According to HSE06 hybrid DFT, the V_{Ge}–Hf_{Ge} complex in quartz-type germanium dioxide (charge -1, spin 1/2, about C1 symmetry, nucleus: Ge with 4 O at 1.70 to 1.78 Å, 4.01 Å from the atom with the most spin) has a quadrupole coupling eQVzz/h of ⁷³Ge of 43.5 MHz, a field-gradient asymmetry η of 0.52, a net spin on the atom (in its Voronoi cell) of 0.001 electrons, a net p spin on the atom (in its PAW sphere) of 0.001 electrons and a net d spin on the atom (in its PAW sphere) of 0.001 electrons. At the HSE06 hybrid DFT level, Ge on Al's site next to Zn on Al's site in alpha-Al2O3 in R-3c (charge +1, spin 1/2, about C1 symmetry, nucleus: Ge with 6 O at 1.81 to 1.96 Å, part of the defect, 3.22 Å from the atom with the most spin) shows a quadrupole coupling eQVzz/h of ⁷³Ge of 14.3 MHz, a field-gradient asymmetry η of 0.80 and a net spin on the atom (in its Voronoi cell) of 0.000 electrons.